DFT results

Q: What does GW (G0W0 from LDA) give for LiI (Fm$\bar{3}$m, No. 225) (P = 4 GPa)?
A: The calculated band gap is 6.02 eV.
In experiments on LiI (Fm-3m) at ambient pressure, the band gap is 5.9 eV.

Task: estimate the DFT-r2SCAN result for Cu$_3$SSe$_2$ (P3m1, No. 156) (remark: doubtful: it includes the strain energy of another functional's geometry).
Answer: formation energy -0.22 eV/atom

Q: What does DFT-PBE give for Rb$_2$SnI$_6$ (Fm$\bar{3}$m, No. 225) (+2.4% (001) biaxial strain, out-of-plane dimension fixed) (remark: doubtful: the gap is so narrow that the bands may be inverted)?
A: The electron effective mass is 0.27 m_e.

Task: estimate the DFT-r2SCAN result for a 2D slab of TiSeTe (remark: doubtful).
Answer: work function 5.08 eV

Task: estimate the DFT-PBE result for Cd$_5$MgTe$_6$ (C2/m, No. 12).
Answer: formation energy -0.36 eV/atom

Task: estimate the DFT-PBEsol result for Ni$_3$Pt (P$\bar{6}$m2, No. 187) (using the Ni$_3$Fe cell parameters).
Answer: density of states within about 0.2 eV of the Fermi level 1.823 states/eV per atom, mean Fermi velocity 2.258 10⁵ m/s, spin polarisation near the Fermi level -79.65 % and largest spin moment on one atom 0.732 μB

Task: estimate the DFT-r2SCAN result for In$_4$PO$_4$I (C2/m, No. 12).
Answer: lattice constant a 12.94 Å, lattice constant b 3.710 Å, lattice constant c 8.257 Å, density 5.978 g/cm³, mean distance to the nearest neighbour 2.258 Å and β of the conventional cell 107.3 °

Q: What does DFT-PBEsol give for Li$_2$Pb$_2$Mg$_2$O$_5$ (P$\bar{3}$m1, No. 164) (remark: doubtful: the gap is so narrow that the bands may be inverted)?
A: The hole mass (harmonic mean over directions) is 0.810 m_e.

Task: estimate the DFT-PBEsol result for CaGa$_2$SnO$_6$ (R$\bar{3}$, No. 148) (P = 3 GPa) (remark: doubtful).
Answer: hole mass (harmonic mean over directions) 1.853 m_e

Q: What does PET-OMat-S (machine-learned potential) give for Ta$_5$N$_6$ (P6$_3$/mcm, No. 193) (under uniaxial strain of +0.8% in the [11$\bar{2}$0] direction)?
A: The energy relative to the unstrained cell is 0.843 meV/atom and the uniaxial stress, positive in tension is 3.133 GPa.

Task: estimate the r2SCAN+rVV10 result for Sn$_3$Si$_4$Ge$_7$ (R3m, No. 160) (ordered R3m structure with 14% unlike-atom pairs) (remark: doubtful: it includes the strain energy of another functional's geometry).
Answer: energy relative to the R3m order with 29% unlike pairs -0.783 meV/atom

Task: estimate the PET-OMat-S (machine-learned potential) result for ordered In$_{0.75}$Ga$_{0.25}$N (Pm, No. 6) (under uniaxial strain of +0.8% in the [010] direction).
Answer: energy relative to the unstrained cell 0.522 meV/atom and uniaxial stress, positive in tension 1.359 GPa

Q: What does DFT-r2SCAN give for KLuS$_2$ (R$\bar{3}$m, No. 166) (P = 0.5 GPa)?
A: The hole mass (harmonic mean over directions) is 0.527 m_e.

Task: estimate the DFT-r2SCAN result for NbZr$_3$O$_8$ (I4/mmm, No. 139).
Answer: volume 10.8 Å³/atom

Q: What does PET-OMat-S (machine-learned potential) give for RuCo$_2$NiSi$_8$ (Cmmm, No. 65) (biaxially strained by -2% in the (001) plane)?
A: The volume is 13.4 Å³/atom.

Q: What does DFT (LDA) give for Mo$_3$Ni$_2$Al$_4$ (C222, No. 21)?
A: The density of states within about 0.2 eV of the Fermi level is 0.774 states/eV per atom.